compound  symmetry  case  theory  remark  result
amorphous InGaZnO_x (In/Ga/Zn molar ratio 10/1/1)  -  O atom (of a hydroxyl; neighbours In at 2.23 Å (which has 6 O), In at 2.35 Å (6 O), In at 2.41 Å (6 O); H at 0.971 Å; 0.97 Å from the defect) at interstitial H (charge +1; as a hydroxyl; nearest metals In at 2.5 Å, In at 2.6 Å, In at 2.6 Å, In at 2.9 Å and In at 3.1 Å)  HSE06 on r2SCAN geometries  such values missed their lab check; a learned potential made the glass  oxygen-17 quadrupolar coupling C_Q -6.38 MHz; η_Q 0.46
OH group replacing one S atom in a suspended 1T-HfS2 monolayer  -  -  r2SCAN+rVV10 + spin-orbit coupling  a shallow level, mostly set by the cell's size; depends on the cell's size; such values missed their lab check  (+1/0) donor level above the valence band 1.35 eV; (+1/0) donor level below the conduction band 0.21 eV; (+1/0) transition level referenced to vacuum -5.29 eV
rock-salt magnesium oxide  -  fluorine at the oxygen position next to hydrogen at an interstitial site (F_{O}–H_{i}), most stable configuration of each charge state  DD-r2SCAN  the pair may not be bound; not checked against measurements  lowest eigenvalue of the elastic dipole tensor in charge state +2, with the Fermi level at the VBM (positive for lattice expansion) 4.9 eV; P_2 (principal elastic dipole components ordered P_1 ≤ P_2 ≤ P_3, positive = expansive), q = +2, E_F = E_VBM 10.3 eV; most positive principal value of the elastic dipole tensor for charge state +2, Fermi level pinned at the VBM (positive for an expansive defect) 10.6 eV
bare Ru(0001) surface  -  C atom (in C5H7CuO2; bonded to O and 2 C; one of 2 alike) of the adsorbed product of the step Cu(acac)2 → Cu(acac)* + acac*, adsorption density 0.99 nm⁻²  r2SCAN on r2SCAN+rVV10 geometries  the product may have lower forms  ground-state q_Bader(C) 0.88 e; Bader charge of C with the core hole (hole charge included) -0.34 e; change in adsorbate Bader electron population from the ground state to the core-hole state (overestimates electron transfer) 0.95; initial-state ΔBE(C 1s) range across like atoms (max − min) 0.05 eV
iodine adatom layer on the silicon-terminated Mo5Si3(110) surface  -  periodic surface cell of 1.01 square nanometres  r2SCAN+rVV10//rev-vdW-DF2  not checked against measurements  ΔE_f per adsorbate at 7.0 nm^-2 vs. I2(g), mean -1.57 eV; ΔE_f per adsorbate at 8.0 nm^-2 vs. I2(g), mean -1.36 eV; ΔE_f per adsorbate at 9.0 nm^-2 vs. I2(g), mean -1.07 eV
otherwise H-covered Si(001)-2×1, strained by +1.5% in its plane  -  reaction Cl* + H* → HCl(g) (recombinative desorption) at neighbouring atoms of two dimers in one row (Si-Cl and Si-H), 2.44 nm² cell  HSE06-D3(BJ)//r2SCAN+rVV10  r2SCAN+rVV10 missed its lab check on barriers; a lower path may exist  activation energy E_a 2.95 eV; backward barrier from the adsorbed products 0.09 eV; overall energy barrier including desorption (largest rise from any state to a later one) 3.12 eV
gaseous InMe(vinyl)  -  name: methyl(vinyl)indium  ωB97M-V without VV10//ωB97X-D3(BJ)  -  permanent dipole moment 0.08 D
ScSn2  I41/amd, No. 141  DFT-r2SCAN optimised crystal structure  r2SCAN + spin-orbit coupling  -  ρ₀λ product along a (constant mean free path approximation) 13.5 ×10⁻¹⁶ Ω m²; ρλ along the c axis at constant λ 37.4 ×10⁻¹⁶ Ω m²; resistivity-mean free path product ρλ in the constant-λ approximation (from the orientationally averaged conductivity) 17.2 ×10⁻¹⁶ Ω m²
the aqueous reaction SiF(SiH3)3 + NH3 → HF + Si(NH2)(SiH3)3  -  undissociated molecules at 1 mol/L in pure water, no explicit solvent  ωB97M-V/C-PCM//B3LYP-D4  checked against only a few measurements  reaction free energy at 25 °C 68.7 kJ/mol
PH2 on Si-terminated h-MoSi2(10-11)  -  -  r2SCAN+rVV10//rev-vdW-DF2  the same calculation in rev-vdW-DF2 missed its lab check; the surface itself rearranges  formation energy relative to PH3(g) and H2(g) -1.64 eV
AlH2F adsorbed on the Al/Co-terminated CoAl(110) surface  -  -  rev-vdW-DF2  this method missed its lab check  adsorption energy E_ads (negative = bound) -3.45 eV; formation energy relative to Al(s), HF(g) and H2(g) -3.89 eV
SiOCH, modeled as methylated amorphous SiO2 with 2.8 Si-CH3 and 1.4 OH per nm²  -  reaction O-H* + SiMe2(nBu)(NMe2) → O-SiMe2(nBu)* + HNMe2 (SiMe2(nBu)(NMe2) = butyl(dimethylamino)dimethylsilane), 1.45 nm² periodic slab model  ωB97M-V//r2SCAN+rVV10  not checked against measurements; one patch of a glass that a learned potential made; the slab may have a lower form  ΔE, separated reactants → adsorbed products -1.63 eV; ΔE_r for non-interacting reactants going to non-interacting products -1.35 eV; energy cost of desorbing the volatile by-product 0.28 eV